## Ga5Sb4As [I-4m2]
PET-MAD-S 1.6 (machine-learned potential) results
ΔEf: -0.26 eV atom⁻¹

## NbScO4 [P-4m2, no. 115]
DFT-PBEsol results
ΔEf: -3.05 eV atom⁻¹

## monoclinic BiBaO3 [C2/m, no. 12]
DFT-r2SCAN results
remark: doubtful: it includes the strain energy of another functional's geometry
ΔEf: -2.03 eV atom⁻¹

## WReTiNbS8 [Pmm2, no. 25]
PET-OMat-S (machine-learned potential) results
remark: doubtful: it includes the strain energy of another functional's geometry
ΔEf: -0.81 eV atom⁻¹

## TaSiC2 [P3m1, no. 156]
SevenNet-0 (machine-learned potential) results
ΔEf: -0.16 eV atom⁻¹

## GeAs2S2Te2 [Imm2]
MACE-MPA-0 (machine-learned potential) results
ΔEf: 0.01 eV atom⁻¹

## HfW3Se8 [P1]
SCAN results
remark: doubtful: it includes the strain energy of another functional's geometry
ΔEf: -0.22 eV atom⁻¹

## luzonite-type In3GaAs4 [P-43m]
DFT-PBEsol results
ΔEf: -0.21 eV atom⁻¹

## Si2CO6 [C2, no. 5]
PBE+D3 results
remark: doubtful: it includes the strain energy of another functional's geometry
ΔEf: -2.16 eV atom⁻¹

## BaCu2PAs [I4mm]
SevenNet-0 (machine-learned potential) results
remark: doubtful: it relaxed to a cell whose proportions differ from the given one's by over 8%
ΔEf: -0.56 eV atom⁻¹

## Pb2NbTiO6 [I4mm]
DFT (LDA) results
remark: doubtful
ΔEf: -2.61 eV atom⁻¹

## Ga4SeS3 [P-3m1, no. 164], P-3m1 site ordering, fraction of unlike pairs = 0%
rev-vdW-DF2 results
remark: doubtful: it includes the strain energy of another functional's geometry
ΔEf: -0.73 eV atom⁻¹

## Sn7SSe3Te3 [Cm, no. 8]
DFT-PBEsol results
ΔEf: -0.36 eV atom⁻¹

## In2PSb [P3m1, no. 156], P3m1 site ordering, fraction of unlike pairs = 12%
DFT-PBE results
ΔEf: -0.12 eV atom⁻¹

## NbTaN2 [Imm2, no. 44]
DFT-r2SCAN results
ΔEf: -1.30 eV atom⁻¹

## W3VSe8 [P3m1]
DFT-r2SCAN results
remark: doubtful: it includes the strain energy of another functional's geometry
ΔEf: -0.65 eV atom⁻¹

## Co6BaAs4 [P-6m2, no. 187]
DFT-PBE results
ΔEf: -0.22 eV atom⁻¹

## Cu2NbTi [P4mm, no. 99]
DFT-PBEsol results
ΔEf: -0.01 eV atom⁻¹

## Al2BiLaO6 [Imm2, no. 44]
MACE-MPA-0 (machine-learned potential) results
ΔEf: -2.83 eV atom⁻¹

## Si2C3 [R3m, no. 160]
SCAN results
remark: doubtful: it includes the strain energy of another functional's geometry
ΔEf: 0.53 eV atom⁻¹

## Mo3NbTe8 [Pm, no. 6]
PBE+D3(BJ) results
ΔEf: -0.30 eV atom⁻¹

## P2Te [P4/nmm, no. 129]
rev-vdW-DF2 results
ΔEf: 0.17 eV atom⁻¹

## Zr2CaBaO6 [P4/mmm, no. 123]
MACE-MPA-0 (machine-learned potential) results
ΔEf: -3.30 eV atom⁻¹

## SiSn [P63/mmc]
DFT-PBEsol results
ΔEf: 0.32 eV atom⁻¹